Task: estimate the DFT (r2SCAN) result for TiO2 in P42/mnm, no. 136 (rutile-type, (010)[001] shear, all other stress components relaxed) (remark: past the first instability in r2SCAN).
Answer: length of the most stretched Ti–O bond at 3.5% shear strain 1.982 angstrom, length of the most stretched Ti–O bond at 7% shear strain 1.987 angstrom, length of the most stretched Ti–O bond at 10.5% shear strain 1.995 angstrom, length of the most stretched Ti–O bond at 14% shear strain 2.005 angstrom, length of the most stretched Ti–O bond at 17.5% shear strain 2.019 angstrom and length of the most stretched Ti–O bond at 21% shear strain 2.036 angstrom